| Formula | Symmetry | Case | Method | a-axis lattice constant [Å] | Lattice parameter b [Å] | Unit-cell edge length c [Å] | Average distance from the impurity site to the 12 nearest atoms [Å] | ΔV$_{atom}$/V$_{atom}$ [%] |
|---|---|---|---|---|---|---|---|---|
| Mg$_8$PdAu$_2$ | Immm, orthorhombic | lithium dopant on a magnesium site (next to 2 Au, 8 Mg and 2 Pd), substituted fraction x = 1/32 | r2SCAN | 4.475 | 7.392 | 12.62 | 2.941 | -0.435 |